Computed values

BLYP predicts that a Ti3MoRu2(110) slab (space group P4/mmm) (8.7 Å film) has a work function of 3.6 eV. DFT (PBEsol) gives a Sc5CoAg4(110) slab (space group P4/mmm) (6.9 Å film) a work function of 3.6 eV. r2SCAN+SOC predicts that a Ti2Nb(001) slab (space group I4/mmm) (17.5 Å film) has a work function of 3.3 eV. HSE03 gives a NiCuTe(001) slab (space group P4/nmm) (11.5 Å film) a work function of 4.4 eV. BEEF-vdW gives an In3Cu2Co2Sb3(11-20) slab (space group P3m1) (8.3 Å film) a work function of 4.6 eV. r2SCAN meta-GGA predicts that the (001) surface of CrNiP (space group Pnma) (10.0 Å film) (remark: not the ground state; doubtful) has a work function of 4.2 eV. r2SCAN+SOC predicts that the (100) surface of YAuCuSi2 (space group I-4m2) (12.1 Å film) has a work function of 4.2 eV. r2SCAN+SOC gives a La3NTeSe(010) slab (space group P21/m) (4.2 Å film) a work function of 2.3 eV. rMS-RPBEl predicts that a (110) film of Sr4ZnIn (about 8 Å thick) has a work function of 2.7 eV. vdW-DF3-opt2 gives a TaW3N4(11-20) slab (space group P-6m2) (7.2 Å film) a work function of 4.7 eV. r2SCAN+D3(BJ)-ATM predicts that a L10 VIr(101) slab (space group P4/mmm) (8.7 Å film) has a work function of 4.5 eV. HISS predicts that a Fe6Co(0001) slab (space group R-3m) (17.0 Å film) (remark: doubtful: the cells may be in different spin or electronic states, so their differences needn't come from the stated change) has a work function of 3.9 eV. DFT (PBEsol) gives a La2GaAl2Ge(11-20) slab (space group P-6m2) (4.3 Å film) a work function of 3.6 eV. HSE06 hybrid DFT predicts that a RhIn2(110) slab (space group Fm-3m) (11.1 Å film) (remark: doubtful) has a work function of 4.2 eV. r2SCAN meta-GGA gives a GaAl2PAs2(100) slab (space group Immm) (7.2 Å film) (remark: doubtful) a work function of 5.0 eV. r2SCAN meta-GGA gives the (10-10) surface of LaRhGa (space group P-62m) (6.1 Å film) a work function of 2.6 eV. DFT-LDA predicts that a Ti2W3(0001) slab (space group R-3m) (13.7 Å film) has a work function of 3.1 eV. HISS gives the (100) surface of SnGe7C2 (space group I-4m2) (5.6 Å film) (remark: doubtful: the cells may differ in a second way, such as a distortion that only some of them made, so their differences needn't come from the stated change) a work function of 5.0 eV. r2SCAN+SOC gives a HfZr5In6(001) slab (space group Immm) (19.8 Å film) a work function of 3.9 eV. DFT-LDA predicts that the (11-20) surface of Bi2AsS (space group R-3m) (4.0 Å film) (remark: doubtful) has a work function of 4.4 eV. BEEF-vdW predicts that a sheet of TaSn2SSe5 (space group Cm) (2 layers) (remark: doubtful) has a work function of 5.5 eV. DFT (PBEsol) predicts that a HfNb2C3(10-10) slab (space group P-3m1) (11.0 Å film) has a work function of 4.2 eV. r2SCAN meta-GGA predicts that a Ca2YAg(110) slab (space group P4mm) (7.7 Å film) has a work function of 2.9 eV. DFT (PBEsol) predicts that a Zr8Au(001) slab (space group I4/mmm) (6.3 Å film) has a work function of 3.8 eV. DFT (PBEsol) gives a C14 HfFe2(10-10) slab (12.6 Å film) a work function of 3.8 eV. HSE06 hybrid DFT predicts that a RuO3(11-20) slab (space group P6322) (7.1 Å film) has a work function of 7.0 eV. DFT-LDA predicts that the (110) surface of Zr2FeIn (space group P4/mmm) (8.9 Å film) has a work function of 3.9 eV. r2SCAN+SOC gives a Mg3Y3IrZn2(10-10) slab (space group P-62m) (6.2 Å film) a work function of 3.0 eV. HSE06 hybrid DFT gives an In5Sn2(001) slab (space group C2/m) (14.7 Å film) a work function of 4.1 eV. DFT (PBEsol) predicts that a ZrPd2O6(11-20) slab (space group P-31m) (7.6 Å film) has a work function of 6.5 eV. HSE06 hybrid DFT gives a Hf6NO(10-10) slab (space group R-3) (8.0 Å film) a work function of 3.2 eV. DFT (PBEsol) gives a (010) film of IrGa2O6 (about 10 Å thick (on the ordered crystal's own axes), with Se for the outermost O) a work function of 5.5 eV.